Calculated properties

With r²SCAN+rVV10, we obtain for Ag2SbTe2 (space group P-1) a ΔEf of -0.01 eV per atom.